| Compound | Symmetry | Method | Result |
|---|---|---|---|
| C14H15N3OS2 | P-1 | r²SCAN+rVV10 | n-type DOS effective mass 3.8 m_0; conduction band effective density of states Nc at room temperature 1.8e+20 per cm³; E_CB2 − E_CB1 0.05 eV; effective mass of holes 21 m_0; valence band DOS mass 11 m_0; valence-band effective DOS at room temperature 8.7e+20 per cm³ |
| AlSiO3 | P-31m | r2SCAN | n-type DOS effective mass 8.2 m_0; conduction band effective density of states Nc at room temperature 5.9e+20 per cm³; E_CB2 − E_CB1 0.00 eV; effective mass of holes 0.94 m_0; valence band DOS mass 1.3 m_0; valence-band effective DOS at room temperature 3.6e+19 per cm³ |
| K2VTe3 | P-1 | r²SCAN+rVV10 | n-type DOS effective mass 6.4 m_0; conduction band effective density of states Nc at room temperature 4.1e+20 per cm³; energy separation to the next conduction band of the same spin 0.06 eV; effective mass of holes 5.7 m_0; valence band DOS mass 6.4 m_0; valence-band effective DOS at room temperature 4e+20 per cm³ |
| MgZn4Te5 | P3m1 | r²SCAN+rVV10 | n-type DOS effective mass 0.14 m_0; conduction band effective density of states Nc at room temperature 1.3e+18 per cm³; E_CB2 − E_CB1 0.04 eV; effective mass of holes 0.96 m_0; valence band DOS mass 1.3 m_0; valence-band effective DOS at room temperature 3.7e+19 per cm³ |
| Tl2PbTcBr8 | P2/m | r²SCAN+rVV10 | n-type DOS effective mass 7.3 m_0; conduction band effective density of states Nc at room temperature 4.9e+20 per cm³; energy separation to the next conduction band of the same spin 0.02 eV; effective mass of holes 1.2 m_0; valence band DOS mass 1.5 m_0; valence-band effective DOS at room temperature 4.5e+19 per cm³ |
| Ba2TaWO6 | Fm-3m | r²SCAN+U | n-type DOS effective mass 1.4 m_0; conduction band effective density of states Nc at room temperature 4.4e+19 per cm³; energy separation to the next conduction band of the same spin 0.84 eV; effective mass of holes 1.5 m_0; valence band DOS mass 3.0 m_0; valence-band effective DOS at room temperature 1.3e+20 per cm³ |
| BiScGeO5 | C2/c | r2SCAN | n-type DOS effective mass 2.0 m_0; conduction band effective density of states Nc at room temperature 7e+19 per cm³; E_CB2 − E_CB1 1.02 eV; effective mass of holes 1.5 m_0; valence band DOS mass 1.8 m_0; valence-band effective DOS at room temperature 5.9e+19 per cm³ |
| Ca3GaAs3 | P63/m | r²SCAN+rVV10 | n-type DOS effective mass 7.3 m_0; conduction band effective density of states Nc at room temperature 4.9e+20 per cm³; E_CB2 − E_CB1 0.00 eV; effective mass of holes 0.97 m_0; valence band DOS mass 3.9 m_0; valence-band effective DOS at room temperature 1.9e+20 per cm³ |
| Ba2(CN2)BrCl | Cm | r²SCAN+rVV10 | n-type DOS effective mass 0.56 m_0; conduction band effective density of states Nc at room temperature 1.1e+19 per cm³; E_CB2 − E_CB1 0.51 eV; effective mass of holes 11 m_0; valence band DOS mass 21 m_0; valence-band effective DOS at room temperature 2.4e+21 per cm³ |
| Ba2CaF8 | Cm | r2SCAN | n-type DOS effective mass 15 m_0; conduction band effective density of states Nc at room temperature 1.4e+21 per cm³; energy separation to the next conduction band of the same spin 0.00 eV; effective mass of holes 5.3 m_0; valence band DOS mass 5.0 m_0; valence-band effective DOS at room temperature 2.8e+20 per cm³ |
| CaMgSiO4 | Pnma | r2SCAN | n-type DOS effective mass 0.44 m_0; conduction band effective density of states Nc at room temperature 7.2e+18 per cm³; E_CB2 − E_CB1 1.40 eV; effective mass of holes 3.0 m_0; valence band DOS mass 5.0 m_0; valence-band effective DOS at room temperature 2.8e+20 per cm³ |
| KTl2TiBr6 | P-1 | r²SCAN+U+rVV10 | n-type DOS effective mass 3.1 m_0; conduction band effective density of states Nc at room temperature 1.4e+20 per cm³; energy separation to the next conduction band of the same spin 0.03 eV; energy offset to the CBM of the other spin channel 0.65 eV; effective mass of holes 3.0 m_0; valence band DOS mass 2.2 m_0 |
| LiSrTa2O6(OH) | Ama2 | r2SCAN | n-type DOS effective mass 1.3 m_0; conduction band effective density of states Nc at room temperature 3.5e+19 per cm³; E_CB2 − E_CB1 0.27 eV; effective mass of holes 2.0 m_0; valence band DOS mass 4.1 m_0; valence-band effective DOS at room temperature 2.1e+20 per cm³ |
| La2UO6 | Immm | r2SCAN | n-type DOS effective mass 13 m_0; conduction band effective density of states Nc at room temperature 1.2e+21 per cm³; E_CB2 − E_CB1 0.39 eV; effective mass of holes 2.3 m_0; valence band DOS mass 7.6 m_0; valence-band effective DOS at room temperature 5.2e+20 per cm³ |
| CeOS | P4/nmm | r2SCAN | n-type DOS effective mass 9.3 m_0; conduction band effective density of states Nc at room temperature 7.1e+20 per cm³; E_CB2 − E_CB1 0.04 eV; effective mass of holes 0.54 m_0; valence band DOS mass 0.86 m_0; valence-band effective DOS at room temperature 2e+19 per cm³ |
| Zr3Ni4Bi2Sb2 | I-42m | r2SCAN | n-type DOS effective mass 2.1 m_0; conduction band effective density of states Nc at room temperature 7.5e+19 per cm³; E_CB2 − E_CB1 0.00 eV; effective mass of holes 1.1 m_0; valence band DOS mass 1.9 m_0; valence-band effective DOS at room temperature 6.8e+19 per cm³ |
| C9H19AlN2 | Pmmn | r²SCAN+rVV10 | n-type DOS effective mass 5.2 m_0; conduction band effective density of states Nc at room temperature 3e+20 per cm³; E_CB2 − E_CB1 0.18 eV; effective mass of holes 2.1 m_0; valence band DOS mass 2.5 m_0; valence-band effective DOS at room temperature 9.6e+19 per cm³ |
| C14H18Br2N2Pd | P-1 | r²SCAN+rVV10 | n-type DOS effective mass 12 m_0; conduction band effective density of states Nc at room temperature 1e+21 per cm³; E_CB2 − E_CB1 0.55 eV; effective mass of holes 8.0 m_0; valence band DOS mass 8.3 m_0; valence-band effective DOS at room temperature 6e+20 per cm³ |
| LaAlO3 | P-1 | r2SCAN | n-type DOS effective mass 0.58 m_0; conduction band effective density of states Nc at room temperature 1.1e+19 per cm³; E_CB2 − E_CB1 0.66 eV; effective mass of holes 7.9 m_0; valence band DOS mass 9.8 m_0; valence-band effective DOS at room temperature 7.7e+20 per cm³ |
| Li2TaNbOs2Si2 | P-4m2 | r2SCAN | n-type DOS effective mass 0.34 m_0; conduction band effective density of states Nc at room temperature 4.9e+18 per cm³; E_CB2 − E_CB1 0.12 eV; effective mass of holes 0.55 m_0; valence band DOS mass 1.2 m_0; valence-band effective DOS at room temperature 3.1e+19 per cm³ |
| Sr2HgSbP | Cmc21 | r²SCAN+rVV10 | n-type DOS effective mass 0.12 m_0; conduction band effective density of states Nc at room temperature 1.1e+18 per cm³; E_CB2 − E_CB1 0.49 eV; effective mass of holes 0.45 m_0; valence band DOS mass 0.76 m_0; valence-band effective DOS at room temperature 1.7e+19 per cm³ |
| C12H10F3N3O | P-1 | r²SCAN+rVV10 | n-type DOS effective mass 13 m_0; conduction band effective density of states Nc at room temperature 1.2e+21 per cm³; E_CB2 − E_CB1 0.03 eV; effective mass of holes 35 m_0; valence band DOS mass 16 m_0; valence-band effective DOS at room temperature 1.7e+21 per cm³ |
| Au3TaSe4 | P-43m | r²SCAN+rVV10 | n-type DOS effective mass 0.20 m_0; conduction band effective density of states Nc at room temperature 2.2e+18 per cm³; E_CB2 − E_CB1 1.30 eV; effective mass of holes 0.58 m_0; valence band DOS mass 1.2 m_0; valence-band effective DOS at room temperature 3.5e+19 per cm³ |
| PmYCl3 | C2/m | r²SCAN+rVV10 | n-type DOS effective mass 4.0 m_0; conduction band effective density of states Nc at room temperature 2e+20 per cm³; E_CB2 − E_CB1 0.06 eV; effective mass of holes 2.4 m_0; valence band DOS mass 5.6 m_0; valence-band effective DOS at room temperature 3.3e+20 per cm³ |
| C6H5Cu2N5 | P21/c | r²SCAN+rVV10 | n-type DOS effective mass 24 m_0; conduction band effective density of states Nc at room temperature 3e+21 per cm³; E_CB2 − E_CB1 0.00 eV; effective mass of holes 4.0 m_0; valence band DOS mass 6.0 m_0; valence-band effective DOS at room temperature 3.6e+20 per cm³ |
| Fe2TiO4 | C2/c | r²SCAN+U | n-type DOS effective mass 1.5 m_0; conduction band effective density of states Nc at room temperature 4.7e+19 per cm³; energy separation to the next conduction band of the same spin 0.01 eV; energy offset to the CBM of the other spin channel 0.11 eV; effective mass of holes 7.4 m_0; valence band DOS mass 7.7 m_0 |
| LaAmZr2O7 | Imma | r2SCAN | n-type DOS effective mass 10 m_0; conduction band effective density of states Nc at room temperature 8.2e+20 per cm³; energy separation to the next conduction band of the same spin 0.00 eV; energy offset to the CBM of the other spin channel 1.45 eV; effective mass of holes 5.5 m_0; valence band DOS mass 6.6 m_0 |
| BaCa2As2 | P-3m1 | r²SCAN+rVV10 | n-type DOS effective mass 1.4 m_0; conduction band effective density of states Nc at room temperature 4e+19 per cm³; E_CB2 − E_CB1 1.30 eV; effective mass of holes 1.7 m_0; valence band DOS mass 2.9 m_0; valence-band effective DOS at room temperature 1.2e+20 per cm³ |
| CsKHgBr4 | P21/m | r²SCAN+rVV10 | n-type DOS effective mass 0.56 m_0; conduction band effective density of states Nc at room temperature 1.1e+19 per cm³; E_CB2 − E_CB1 0.53 eV; effective mass of holes 1.2 m_0; valence band DOS mass 3.9 m_0; valence-band effective DOS at room temperature 2e+20 per cm³ |
| SnO | I4/m | r²SCAN+rVV10 | n-type DOS effective mass 4.0 m_0; conduction band effective density of states Nc at room temperature 2e+20 per cm³; E_CB2 − E_CB1 0.52 eV; effective mass of holes 0.89 m_0; valence band DOS mass 1.5 m_0; valence-band effective DOS at room temperature 4.5e+19 per cm³ |
| Ca2MgPuO6 | P21/c | r2SCAN | n-type DOS effective mass 6.0 m_0; conduction band effective density of states Nc at room temperature 3.7e+20 per cm³; energy separation to the next conduction band of the same spin 0.00 eV; energy offset to the CBM of the other spin channel 0.63 eV; effective mass of holes 4.5 m_0; valence band DOS mass 3.5 m_0 |
| C8H6F3NO | P-1 | r²SCAN+rVV10 | n-type DOS effective mass 2.5 m_0; conduction band effective density of states Nc at room temperature 1e+20 per cm³; E_CB2 − E_CB1 0.01 eV; effective mass of holes 2.9 m_0; valence band DOS mass 8.1 m_0; valence-band effective DOS at room temperature 5.8e+20 per cm³ |